{"formula": "BeGa2Se4", "sg": "I-42m", "xc": "DD-r2SCANH with spin-orbit coupling", "calculated band gap [eV]": 2.6}
{"formula": "trigonal O₅Pm₄Se", "sg": "P3̄m1, trigonal", "xc": "an optimally tuned hybrid", "remark": "4f levels left out", "calculated band gap [eV]": 4.0}
{"formula": "TaMo2Te5I", "sg": "Pmmn", "xc": "HSE06", "calculated band gap [eV]": 1.1}
{"formula": "Sr7EuMg8O16", "sg": "Pm", "xc": "HSE06", "calculated band gap [eV]": 1.9}